lithium vanadium bromide (Li6VBr8) (Fm-3m, cubic)
functional: PET-OMat-S (machine-learned potential)
formation energy per atom: -1.52 eV atom⁻¹

TiVGe2Si2 (F222)
functional: DFT (PBEsol)
remark: doubtful: it includes the strain energy of another functional's geometry
formation energy per atom: -0.47 eV atom⁻¹